Calculated properties

Calculations on a 2D form of AgP2BiS6 (using the AgP2BiSe6 cell parameters) with PW91 (remark: doubtful: a control may not isolate what it is meant to, or may not be quite as described) yield an electron affinity χ of 4.51 eV.
With DFT (r2SCAN), we obtain for Na2IrO3 (C2/m) (+2.4% uniaxial strain along [010]) a magnetic moment of 0.17 Bohr magnetons per atom.
When MgSnO3 (R-3) is measured, a = 5.234 Å (rhombohedral). Calculations on ilmenite MgSnO3 with DFT-PBE yield a calculated density of 5.422 g cm⁻³, an avg. NN distance r_NN of 2.064 Å, a lattice parameter a of 5.328 Å, a lattice parameter c of 14.28 Å and an avg. NN distance at the Sn site (6 neighbors) of 2.111 Å.
With DFT (LDA), we obtain for a 2D form of SnPtSe4 (+2% in-plane biaxial strain) an energy relative to the unstrained structure of 8.672 meV/atom and a mean normal membrane stress (tension positive) of 1.642 N/m.
With DFT (LDA), we obtain for Sr2PbSnO6 (P4/mmm) a lowest q = 0 optical phonon frequency ν_opt (minus sign if imaginary) of -122.0 cm-1.
Calculations on Ga2NP (R3m) (pressurized to 3 GPa) with DFT-PBE yield a lattice parameter a of 3.524 Å, a lattice parameter c of 17.53 Å, a calculated density of 4.873 g cm⁻³, an avg. NN distance r_NN of 2.073 Å, a shortest P–neighbor distance in the first coordination shell of 2.258 Å and a distance from P to its farthest first-shell neighbor of 2.348 Å.
With RPBE, we obtain for Be12Ta (I4/mmm) a mean density of states in a window of roughly ±0.4 eV centred on E_F of 0.183 states/eV per atom.
Calculations on GeBi2Se2Te2 (I-4m2) (pressurized to 8 GPa) with DFT-PBE yield a volumetric strain of -12.95 %.
Calculations on a sheet of InS (+3.2% uniaxial strain in its plane, at right angles to a shortest lattice vector) with DFT-PBEsol yield an effective mass of electrons of 0.23 m_e.
With HSEsol, we obtain for CsLiCoF4 (P4/mmm) (remark: not the ground state) a maximum local spin moment of 2.631 μ_B.
With DFT-PBE, we obtain for cubic perovskite BaMoO3 (Pm-3m) a Poisson's ratio (Hill) of 0.288, a polycrystalline longitudinal sound velocity of 6.508 km s⁻¹, an isotropic aggregate V_S of 3.548 km s⁻¹ and a θ_D from elastic constants of 494.7 K.
Calculations on SnGeS2 (R-3m) (using the SnGeSe2 cell parameters) with DFT (r2SCAN) yield a computed E_g^dir of 0.168 eV.